Simulation summary

## ordered In0.75Al0.25P0.5As0.5 in Amm2, +1% [001] uniaxial strain
HSE06 hybrid DFT results
calculated band gap: 1.2 eV

## Ga4Al4P3As5 in Cm
MACE-MPA-0 (machine-learned potential) results
remark: without LO-TO splitting
highest zone-center phonon frequency: 402 cm⁻¹

## KO2Rb5Te in P4/mmm
HSE06 hybrid DFT results
remark: without LO-TO splitting
highest zone-center phonon frequency: 303 cm⁻¹

## Ba2AuP (barium gold phosphide) in Fm-3m
PBEsol+D3 results
lowest optical phonon at the zone centre (negative if imaginary): 67.96 cm⁻¹

## Ba-Sr-Pd compound Ba2Sr3Pd in C2/m
PET-OMAD-S (machine-learned potential) results
volume: 47 Å³ per atom

## ZrTi2Se6 (zirconium titanium selenide) in R-3, (0001) in-plane biaxial strain of +3%
r2SCAN+D3(BJ) results
lowest optical phonon at the zone centre (negative if imaginary): 60.55 cm⁻¹

## Ti2Ag4Ni2B (titanium silver nickel boride) in I4/mmm
HISS results
density of states within about 0.2 eV of the Fermi level: 0.321 states/eV per atom
spin polarisation near the Fermi level: 20.28 %
largest spin moment on one atom: 1.686 μB

## Ta-Pt compound Ta5Pt in C2/m, (100) in-plane biaxial strain of +0.75%
N12 results
volume: 17 Å³ per atom

## ordered Cd2As0.5P0.5At in I-4
SCAN results
volume: 34 Å³ per atom

## FeB-type TiSi in Pnma, +1% biaxial strain in the (001) plane, other dimensions held
DFT (PBEsol) results
electron-phonon coupling constant λ: 0.118
electrons' mean free path at 300 K: 15.08 nm

## Ga3BAsBi3 in Cm
PET-OMAD-S (machine-learned potential) results
transverse speed of sound in a polycrystal: 1.836 km/s
elastic Debye temperature: 205.7 K

## Ti2AlC (titanium aluminum carbide) in R-3m, (11-20) in-plane biaxial strain of -0.5%
DFT (PBEsol) results
density of states within about 0.2 eV of the Fermi level: 0.367 states/eV per atom
mean Fermi velocity: 3.969 10⁵ m/s
energy relative to the unstrained cell: 0.723 meV/atom
mean in-plane stress, positive in tension: -1.676 GPa